crystal & system & method & remark & reaction energy of the ligand's uptake [eV] \\
\hline
F-covered amorphous Al$_2$O$_3$ (7.2 F atoms/nm²) & reaction Al(CH3)* + F* + Al(CH3)3(g) → Al(CH3)2* + AlF(CH3)2(g) at a top Al atom (originally bonded to 2 O and 2 F), 1.11 nm² cell & ωB97M-V//r2SCAN+rVV10 & not checked against measurements; a state may be metastable; one patch of a glass that a learned potential made; the surface is metastable, as it has a lower form & 0.29 \\
α-AlF3(01-12) with one added AlF3 unit & reaction AlCl* + F* + HCl(g) → AlCl2* + HF(g) at the added Al atom (originally bonded to 5 F), 1.92 nm² cell & rev-vdW-DF2//r2SCAN+rVV10 & not checked against measurements; a state may be metastable & 0.40 \\
HfF$_4$(100) with one added HfF$_4$ unit & reaction Hf* + F* + Hhfac(g) → Hf(hfac)* + HF(g) at the added Hf atom (originally bonded to 6 F), 1.52 nm² cell & HSE06-D3(BJ)//r2SCAN+rVV10 & not checked against measurements & -0.65 \\
surface-fluorinated monoclinic ZrO$_2$($\bar{1}$11) (F coverage: 18.0 atoms/nm²) & reaction Zr* + F* + CH4(g) → Zr(CH3)* + HF(g) at a top Zr atom (originally bonded to already come out onto the surface, 6.4 Å from its site, and has 6 F), in a rebuilt form of the surface, 1.33 nm² cell & ωB97M-V//r2SCAN+rVV10 & not checked against measurements; includes a rearrangement of the surface; the surface has many rebuilt forms, and lower ones may exist; the surface is metastable, as it has a lower form & 2.34 \\
HfF4(100) with one added HfF4 unit & reaction Hf(hfac)* + F* + Hhfac(g) → Hf(hfac)2* + HF(g) at the added Hf atom (originally bonded to 6 F), 1.52 nm² cell & rev-vdW-DF2//r2SCAN+rVV10 & not checked against measurements & -0.34 \\
bare m-HfO$_2$($\bar{1}$11) surface & reaction Hf(HCOO)* + HCOOH(g) → Hf(HCOO)2* + H* (on O) at a top Hf atom (originally bonded to 6 O), 1.31 nm² cell & rev-vdW-DF2//r2SCAN+rVV10 & not checked against measurements; a state may be metastable & -1.65 \\
fluorinated bixbyite In$_2$O$_3$(111) with 3.4 F/nm² & reaction In* + pyridine(g) → In(py)* (py = pyridine) at a top In atom (originally bonded to 3 O and 3 F), 1.78 nm² cell & r2SCAN+rVV10 & not checked against measurements; a state may be metastable & -0.75 \\
δ-ZnCl$_2$ (100) slab & reaction Zn* + CH3CN(g) → Zn(CH3CN)* at a top Zn atom (originally bonded to 4 Cl), 1.82 nm² cell & r2SCAN+rVV10 & not checked against measurements & -0.49 \\
F-terminated β-Ga$_2$O$_3$(010) (11.6 F/nm²) & reaction Ga* + F* + HCOOH(g) → Ga(HCOO)* + HF(g) at a top Ga atom (originally bonded to 3 F and 2 O), 1.37 nm² cell & ωB97M-V//r2SCAN+rVV10 & not checked against measurements; the surface is metastable, as it has a lower form & -1.07 \\
LaF$_3$ surface with (0001) orientation & reaction La* + F* + H2O(g) → La(OH)* + HF(g) at a top La atom (originally bonded to 9 F), 1.33 nm² cell & HSE06-D3(BJ)//r2SCAN+rVV10 & not checked against measurements & 0.58 \\
MgCl$_2$ surface with (10$\bar{1}$4) orientation & reaction Mg(N2H4)* + N2H4(g) → Mg(N2H4)2* at a top Mg atom (originally bonded to 5 Cl), 1.56 nm² cell & rev-vdW-DF2//r2SCAN+rVV10 & not checked against measurements & -1.45 \\
amorphous HfO2 with 6.7 F per nm² & reaction Hf(OCH3)2* + F* + Si(CH3)3(OCH3)(g) → Hf(OCH3)3* + SiF(CH3)3(g) at a top Hf atom (originally bonded to 5 F and 1 O), 1.19 nm² cell & r2SCAN+rVV10 & not checked against measurements; one patch of a glass that a learned potential made; the surface is metastable, as it has a lower form & -0.23 \\
AlN(0001), with three F for every four top Al atoms & reaction AlCl2* + F* + SiCl4(g) → AlCl3* + SiFCl3(g) at a top Al atom (originally bonded to 3 N and 3 F), 1.33 nm² cell & RPBE//r2SCAN+rVV10 & not checked against measurements; the polar slab has an unscreened field & -0.29 \\
glassy AlOF & reaction AlBr2* + F* + SiBr4(g) → AlBr3* + SiFBr3(g) at a top Al atom (originally bonded to 4 F and 2 O), in a rebuilt form of the surface, 1.39 nm² cell & ωB97M-V//r2SCAN+rVV10 & not checked against measurements; a state may be metastable; one site of one small amorphous model & 0.38 \\
SrF$_2$ surface with (111) orientation & reaction Sr* + F* + Sn(acac)2(g) → Sr(acac)* + SnF(acac)(g) at a top Sr atom (originally bonded to 7 F), 1.29 nm² cell & rev-vdW-DF2//r2SCAN+rVV10 & not checked against measurements & 0.27 \\
fluorinated wurtzite ZnO(10-10), with 11.9 F per nm² & reaction Zn* + F* + SiCl4(g) → ZnCl* + SiFCl3(g) at a top Zn atom (originally bonded to 4 F and 1 O), 1.34 nm² cell & ωB97M-V//r2SCAN+rVV10 & not checked against measurements; the surface is metastable, as it has a lower form & -1.10 \\
(101) facet of anatase TiO$_2$, fluorinated with 10.3 F per nm² & reaction Ti* + F* + Sn(acac)2(g) → Ti(acac)* + SnF(acac)(g) at a top Ti atom (originally bonded to 4 O and 2 F), 1.16 nm² cell & HSE06-D3(BJ)//r2SCAN+rVV10 & not checked against measurements & -0.45 \\
MgF2(110) & reaction Mg* + F* + Al(CH3)3(g) → Mg(CH3)* + AlF(CH3)2(g) at a top Mg atom (originally bonded to 5 F), 1.58 nm² cell & RPBE//r2SCAN+rVV10 & not checked against measurements; a state may be metastable & 1.51 \\
LaCl$_3$ surface with (10$\bar{1}$0) orientation & reaction La* + THF(g) → La(THF)* at a top La atom (originally bonded to 8 Cl), 1.96 nm² cell & HSE06-D3(BJ)//r2SCAN+rVV10 & not checked against measurements & -1.24 \\
GaF$_3$ (01$\bar{1}$2) facet at its site of sixfold coordination & reaction Ga(CH3)* + F* + Al(CH3)3(g) → Ga(CH3)2* + AlF(CH3)2(g) at a top Ga atom (originally bonded to 6 F), 2.01 nm² cell & r2SCAN+rVV10 & not checked against measurements; a state may be metastable & -0.26 \\
CoCl$_2$ surface with (10$\bar{1}$4) orientation & reaction Co* + CO(g) → Co(CO)* at a top Co atom (originally bonded to 5 Cl), 1.49 nm² cell & HSE06-D3(BJ)//r2SCAN+rVV10 & not checked against measurements; another spin state is close in energy & -0.41 \\
InF3(01-12) & reaction In* + F* + SiI4(g) → InI* + SiFI3(g) at a top In atom (originally bonded to 6 F), 1.17 nm² cell & RPBE//r2SCAN+rVV10 & not checked against measurements & -0.93 \\
NiCl$_2$ surface with (10$\bar{1}$4) orientation & reaction Ni* + dmpe(g) → Ni(dmpe)* (dmpe = 1,2-bis(dimethylphosphino)ethane) at a top Ni atom (originally bonded to 5 Cl), 1.44 nm² cell & rev-vdW-DF2//r2SCAN+rVV10 & not checked against measurements & -2.68 \\
fluorinated bixbyite Y$_2$O$_3$(111) with 3.1 F/nm² & reaction YCl* + F* + HCl(g) → YCl2* + HF(g) at a top Y atom (originally bonded to 3 O and 3 F), 1.94 nm² cell & RPBE//r2SCAN+rVV10 & not checked against measurements; a state may be metastable & 0.24 \\